Simulation summary

We ran HSE06 on C on O's site with added H near the interface of amorphous HfO2 on amorphous InGaZnO4 (6.7 Å into the amorphous InGaZnO4 from interface 1) (remark: one site in one model; the passivant doesn't stay bonded at the defect) and found that its net spin moment, q = +7 is 0.00 μ_B.

We ran HSE06 on r2SCAN geometries on an In atom (bonded to 6 O; 3.78 Å from the defect) at an O vacancy (charge +2; the missing O was bonded to 1 In and 3 Zn; nearest metals Zn at 2.2 Å, Zn at 2.4 Å, Zn at 2.4 Å, In at 2.6 Å and Zn at 3.1 Å) in amorphous In-Zn oxide (In:Zn = 1:3) (remark: such values missed their lab check, which had only other elements; a learned potential made the glass) and found that its ¹¹⁵In NMR quadrupolar coupling parameter C_Q is 217 MHz.

We ran HSE06 on Os on Al's site in α-Al2O3 in R-3c (charge +3, spin 1, about C1 symmetry, nucleus: Al with 6 O at 1.78 to 2.17 Å, 2.92 Å from the atom with the most spin) (remark: the isotropic part lacks core polarization) and found that its isotropic hyperfine parameter a for ²⁷Al is 6.08 MHz and its ²⁷Al anisotropic hyperfine constant b (A∥ = a + 2b) is 1.12 MHz.

We ran r2SCAN with HSE06 band edges on iridium on the aluminum site in ordered In$_{0.25}$Al$_{0.75}$As in P$\bar{4}$3m (chemically ordered alloy, growth conditions giving the lowest formation energy, Δμ(Ir) = -1.11 eV, Δμ(Al) = -0.96 eV with respect to elemental Ir and Al) (remark: the defect may not keep this charge in a larger cell; not checked against measurements) and found that its energy of formation for net charge +3 with the electron chemical potential at the VBM is 2.89 eV.

When a Zn atom (bonded to 4 O; 3.69 Å from the defect) at an O vacancy with one H 2.9 Å away (charge -1; as H on metal; the missing O was bonded to 1 Ga and 3 Zn; the metals nearest to the vacant site are Zn at 1.7 Å, Ga at 1.7 Å, Zn at 1.7 Å, Zn at 2.6 Å and Zn at 2.9 Å) in a-InGaZnO (In:Ga:Zn = 1:3:6) is calculated with LAK on r2SCAN geometries (remark: such values missed their lab check; a learned potential made the glass; metals trap two of the electrons, and in HSE06 such forms are almost never as stable as charge +1), the electric quadrupole interaction constant C_Q(⁶⁷Zn) is -20.6 MHz.

We ran rev-vdW-DF2 on atomic I adsorbed on Ru/Si-terminated CsCl-type RuSi(110) precovered with 5.1 I per nm² (0.97 nm² cell) (remark: this method missed its lab check on clean surfaces) and found that its adsorption energy (negative values indicate binding) is -1.98 eV and its weakening of adsorption relative to the clean surface (positive if weaker) is 0.74 eV.

We ran HSE06 on silicon on the yttrium site complexed with aluminum on the yttrium site in cubic Y$_{2}$O$_{3}$ (lowest-energy structure taken separately for each charge) (remark: not checked against measurements) and found that its lowest eigenvalue of the elastic dipole tensor in charge state +1, with the Fermi level at the VBM (positive for lattice expansion) is -30.2 eV, its median eigenvalue of P$_{ij}$ for q = +1 and E$_{F}$ = E$_{v}$ (positive = lattice expansion) is -25.5 eV and its largest principal elastic dipole component, q = +1, Fermi level referenced to and set at the VBM (positive sign for lattice dilation) is -14.5 eV.

We ran r2SCAN on a Ga atom (bonded to 4 O; 3.56 Å from the defect) at an O vacancy (charge +2; the missing O was bonded to 1 In and 2 Ga; nearest metals Ga at 1.9 Å, In at 2.0 Å, Ga at 2.2 Å, In at 2.9 Å and Ga at 3.6 Å) in amorphous In-Ga-Zn oxide (In:Ga:Zn = 2:3:1) (remark: not checked against measurements; a learned potential made the glass; includes a lasting rearrangement of the glass; without the cell's charged background, about 0.2 eV higher per unit of positive charge; with the core hole its sign may differ) and found that its initial-state ΔBE(Ga 1s) vs. the Ga mean in the defect-free film is -0.12 eV and its initial-state Ga 1s core-level binding energy shift relative to the same atom in the defect-free structure is -0.08 eV.

When the reaction Cu* + I* + 2 pyridine(g) → Cu vacancy + CuI(py)2(g) (py = pyridine) at a top Cu atom (originally bonded to 3 I) on CuI(110) (1.52 nm² cell) is calculated with HSE06-D3(BJ)//r2SCAN+rVV10 (remark: not checked against measurements; includes a rearrangement of the surface; the vacancy's form may be peculiar to r2SCAN+rVV10), the overall reaction energy per atom removed is 2.12 eV.

When tin on the scandium site in ScAl in Pm$\bar{3}$m (element-rich limits at μ$_{i}$ = μ$_{i}$(pure element) or where a vacancy formation energy reaches zero, other compounds neglected) is calculated with r2SCAN (remark: not checked against measurements; may not be converged with the cell's size), the Sn impurity formation energy in the Sc-rich limit, referenced to bulk Sn is 1.58 eV and the Sn impurity formation energy in the Al-rich limit, referenced to bulk Sn is 0.60 eV.

We ran r2SCAN-D4//ωB97X-D3(BJ) on gaseous Y(NHMe)3 (name: tris(methylamido)yttrium) (remark: not checked against measurements) and found that its first vertical ionization energy is 6.91 eV, its AIE is 6.98 eV, its adiabatic electron affinity (AEA) is 0.36 eV and its vertical detachment energy (VDE) of the anion is 0.61 eV.

When the reaction S-H* + Si2Cl6 → S-Si(SiCl3)Cl2* + HCl (first ligand exchange; SiCl3 = trichlorosilyl) on zinc-blende ZnS(110), with one H2S for each top Zn, a third of them split into SH and H (1.22 nm² cell) is calculated with rev-vdW-DF2//r2SCAN+rVV10 (remark: r2SCAN+rVV10 missed its lab check on barriers; the reference surface relaxed to a lower form), the barrier height referenced to the adsorbed state is 0.61 eV, the apparent activation energy (TS relative to the separated reactants) is 0.18 eV, the reverse barrier height with respect to the products in their adsorbed state is 0.55 eV and the effective energy barrier including the desorption step (largest climb from any state to any later state) is 0.61 eV.

We ran harmonic transition-state theory on optB88-vdW//rev-vdW-DF2 on the decomposition of surface-bound (CH3)2NNH2 to surface-bound CH3N(CH2)NH2 and H on Rh(111) with 9.9 coadsorbed CO per nm² (lateral cell area: 1.01 nm²) (remark: the same calculation in rev-vdW-DF2 missed its lab check on clean surfaces' barriers; the layer rearranges into a higher form than its reference, and a lower one may exist; may be too fast, as any rise to the separated fragments isn't counted) and found that its log10 of the forward rate constant in s⁻¹ at 200 °C is 7.2, its log10 of the forward rate constant in s⁻¹ at 300 °C is 8.5 and its log10 of the forward rate constant in s⁻¹ at 400 °C is 9.3.

When a near-interface H_i at the GaN(0001)/Al$_{2}$SiO$_{5}$ interface (2.4 Å into the GaN from interface 2, the N face, (000-1), of GaN against Al2SiO5, bonded to 1 Ga + 1 N at charge +1, bonded to 2 Ga at charge -1) is calculated with r2SCAN (remark: one site in one model; the same calculation in HSE06 missed its lab check), the Hubbard U of the defect level, U_eff, with q = 0 as the middle charge state is -2.52 eV.

We ran HSE06 on a silicon-site vacancy complexed with sulfur on the carbon site in 4H-SiC in P6$_{3}$mc (4H polytype, charge 0, spin 1, on the hexagonal site of C and the hexagonal site of Si, about Cs symmetry, nucleus: Si with 4 C at 1.83 to 1.91 Å, 1.83 Å from the atom with the most spin, mean of 2 alike, the lower in isotropic coupling's size of 2 such) (remark: the isotropic part lacks core polarization) and found that its smallest-magnitude principal value of the ²⁹Si hyperfine tensor is 11.5 MHz, its intermediate-magnitude principal value of the ²⁹Si hyperfine tensor is 12.4 MHz and its ²⁹Si A-tensor eigenvalue of greatest magnitude is 13.1 MHz.

When a ZrSSe (Se-Zr-S from the bottom) on PtSe$_{2}$ bilayer in AbC AbC stacking (site letters run upward, cations lowercase and anions uppercase, layers constrained to equal in-plane lattice constants) is calculated with r2SCAN+rVV10 (remark: not checked against measurements), the calculated band-gap energy is 0.62 eV.

We ran PBEsol on r2SCAN geometries on interstitial magnesium in V$_{2}$N in P$\bar{3}$1m (remark: not checked against measurements; it pushes an atom of V off its site) and found that its solution energy of Mg relative to bulk Mg is 6.81 eV.

We ran r2SCAN+rVV10 on an I atom (no bond to the surface; accepting 2 H bonds from N) of reacted SiH2I2 (split into H2ISi (on N) and I (with no bond to the surface)) on silicon (100) surface (2×1) whose dimers each carry one hydrogen atom and one NH$_{2}$ group, with all the groups on the same side of the row (adsorbed at a surface density of 0.85 × 10¹⁴ per cm²) (remark: other products may be lower) and found that its smallest hydrogen–acceptor separation in hydrogen bonds donated to this atom by nitrogen is 2.43 Å and its Δz above the uppermost heavy atom of the adsorbate-free surface is 0.6 Å.

We ran a mean-field microkinetic model on RPBE//rev-vdW-DF2 (worse than guessing on published processes) on Ru thermal ALD on Ru(10$\bar{1}$5) with Ru(DMBD)(CO)$_{3}$ as the precursor and O$_{3}$ as the co-reactant (doses: 10 Pa for 2 s then 100 Pa for 10 s, with 5 s purges, dmbd: 2,3-dimethylbutadiene) (remark: this model missed its lab check; every site acts as a step edge in the model; the precursor already loosens a ligand as it lands; the model has no sink for the precursor's carbon, so any that stays limits growth; saturation is unsure, as dense layers rebuild the surface; near this end, growth that counts as self-limited may still rise with the dose) and found that its low-temperature edge of the ALD window for temperatures scanned from 50 to 400 °C is 275 °C.

When a surface Cu atom (bonded to O, and to N of the adsorbate; 0.3 Å below the adsorbate-free surface's top heavy atom) beside intact adsorbed SiMe2(NMe2)2 on clean Cu$_{2}$O(111) (adsorbed at a surface density of 0.81 × 10¹⁴ per cm²) is calculated with PBEsol ΔSCF on r2SCAN+rVV10 geometries (remark: its lab check passed, but had no case like this; another termination may be more stable; the surface is metastable, as it has a lower form; its calibration, in a metal, may not carry over; less sure for a transition metal in a compound), the Cu 2p3/2 core ionization energy (relative to the vacuum level of the surface with no adsorbate, calibrated using one experimental peak) is 937.69 eV.

We ran RPBE//rev-vdW-DF2 on the surface reaction CHCHCHCCH_ads → CHCCH_ads + C$_{2}$H$_{2}$_ads at the Co/Si-terminated (110) surface of CoSi$_{2}$ and found that its reaction barrier measured from the adsorbed reactant is 1.80 eV.

We ran LAK with a full core hole on r2SCAN geometries on an O atom (neighbours Ga at 1.85 Å (which has 4 O), Ga at 1.90 Å (5 O), In at 2.13 Å (6 O)) in amorphous In-Ga-O with In:Ga = 1:2 (defect-free quenched configuration #6, spectral broadening 1 eV, measured ZnO peak used as the energy calibration standard) (remark: such values missed their lab check; a learned potential made the glass) and found that its O K-edge absorption onset at a cross section of 0.25 Mb is 532.46 eV, its centroid energy of the O K-edge absorption spectrum between 528 and 548 eV is 538.66 eV, its 1st peak energy in O K-XANES (of 3 peaks) is 534.3 eV, its photon energy of O K-edge absorption peak 2 of 3 is 538.9 eV and its E$_{peak}$ (O K-edge absorption, peak 3 of 3) is 541.4 eV.

We ran DD-PBE0 on HSE06 geometries on silicon on the aluminum site complexed with scandium on the aluminum site in wurtzite AlN (charge 0, spin 1/2, about C1 symmetry, nucleus: Sc with 4 N at 2.05 to 2.13 Å, part of the defect and with the most spin) and found that its N↑ − N↓ in the atom's Voronoi cell is 0.358 electrons.

When a loss peak (mostly the O-H stretch of weakly hydrogen-bonded OH bonded to Ga and In) in the infrared difference spectrum (after less before, reacting groups only, field normal to the surface, 20 cm-1 line width) of the step O-H* + O-SiH3* → (O)2SiH2* + H2 (earlier: SiH3(NiPr2) binds at O-H and loses NiPr2 as HNiPr2) on amorphous InGaZnO4 with 6.9 OH per nm² (1.2 nm² cell) is calculated with r2SCAN+rVV10 (remark: not checked against measurements; one small patch, and a learned potential made the glass; the product may have lower forms), the lost infrared intensity, normalised to one cell and quoted for a single line of matching height is 43 km/mol.

We ran rev-vdW-DF2 on the band of the C-H stretch of CH bonded to two C and Ru (4 modes per cell) at the reacting site before the step O-Ru(EtCp)* + N2H4 → O-Ru(NHNH2)* + EtCpH (earlier: Ru(EtCp)(dmpd) binds at O-H and loses dmpd as Hdmpd; dmpd = 2,4-dimethylpentadienyl) on α-cristobalite SiO2(101) with 4.9 single silanols per nm² (1.6 nm² cell) (remark: not checked against measurements) and found that its I$_{IR}$ per cell (E ⊥ surface) is 3.1 km/mol.

When S on N's site next to a vacancy of N in BN in F-43m (charge +1, spin 1/2, about Cs symmetry, nucleus: B with 2 N at 1.55 Å, 1 S at 1.87 Å and 1 B at 2.00 Å, 2.66 Å from the atom with the most spin) is calculated with PBEsol on HSE06 geometries (remark: a lower, rearranged state exists), the isotropic hyperfine parameter a for ¹¹B is 129 MHz, the axial part b of the boron-11 hyperfine tensor (where A∥ = a + 2b) is 10.5 MHz, the ¹¹B quadrupolar coupling constant C$_{Q}$ is 1.40 MHz and the N↑ − N↓ in the atom's Voronoi cell is 0.134 electrons.

We ran LC-ωPBE-D3(BJ)/SMD//B3LYP-D4 on Si-Si bond cleavage in SiH(SiH$_{3}$)$_{2}$-SiH$_{3}$ (a cluster model of silicon) by HF$_{2}$⁻ in aqueous solution (6 additional explicit water molecules, 1 M etchant, associative mechanism) (remark: this method missed its lab check; no saddle was found, so a constrained structure stands in for it) and found that its free energy of the Si–Si cleavage transition state TS2 at 25 °C relative to the reactants at infinite separation is 144.3 kJ mol⁻¹.

When a C atom (in C8H20N2OTa; bonded to 3 H and C; C-C 1.52 Å; one of 2 alike) of the adsorbed product of the step O-Ta(NtBu)(NEt2)2* + H2O → O-Ta(NtBu)(NEt2)(OH)* + HNEt2 (earlier: Ta(NtBu)(NEt2)3 binds at O-H and loses NEt2 as HNEt2) on surface-hydroxylated m-HfO$_{2}$($\bar{1}$11) (2.3 OH_t and 2.3 OH_br per nm²) (adsorbed at a surface density of 0.76 × 10¹⁴ per cm²) is calculated with r2SCAN+rVV10 (remark: the product may have lower forms), the r(C-H) is 1.09 Å and the Δz above the uppermost heavy atom of the adsorbate-free surface is 3.1 Å.

When F-43m GaSb containing 5.5×10²⁰ cm⁻³ of Cd_Ga defects (3.12% of Ga sites) (periodically arranged neutral impurities, cell dimensions from r2SCAN+rVV10 for the undoped crystal, no spin-orbit interaction) is calculated with r2SCAN (remark: not checked against measurements), the band velocity at the Fermi surface normalized to the undoped band's (corrected for the dopant array's band folding) is 0.99, the spectral weight retained by the unfolded band at E$_{F}$ is 91 %, the relative Cd weight in the band's Fermi-surface states is 2.2 % and the percentage contribution of the replaced atom to the undoped band at the Fermi level is 0.7 %.

When a single W adatom on Al(111) with Pb in a quarter of its top layer is calculated with r2SCAN+rVV10 (remark: the adatom is metastable, as it's lower once it enters or rearranges the surface; the added element's arrangement is assumed), the nearest-neighbor Al distance at the lowest-energy site is 2.51 Å, the elevation above the unadsorbed surface's outermost atom at the energetically lowest site is 0.39 Å, the Bader charge q in the most favorable site is -1.97 e and the abs(m$_{s}$) of the adatom from Hirshfeld partitioning, lowest-energy adsorption site is 0.69 μ_B.

When an O atom (bonded to 1 Ga and 3 Zn; 4.00 Å from the defect) at an O vacancy (charge +2; the missing O was bonded to 2 Ga and 2 Zn; nearest metals Ga at 2.2 Å, Zn at 2.4 Å, Zn at 2.5 Å, Ga at 2.6 Å and Ga at 3.2 Å) in amorphous Ga-Zn-O with Ga:Zn = 1:1 is calculated with r2SCAN (remark: not checked against measurements; a learned potential made the glass; without the cell's charged background, about 0.2 eV higher per unit of positive charge; with the core hole its sign may differ), the initial-state ΔBE(O 1s) vs. the O mean in the defect-free film is -0.41 eV and the initial-state O 1s core-level binding energy shift relative to the same atom in the defect-free structure is 0.61 eV.

When the reaction H2 → H* + H* (dissociative adsorption) on bare β-Ga$_{2}$O$_{3}$(010) (1.37 nm² simulation cell) is calculated with r2SCAN+rVV10 (remark: this method missed its lab check on barriers), the barrier height referenced to the adsorbed state is 0.05 eV and the apparent activation energy (TS relative to the separated reactants) is -0.21 eV.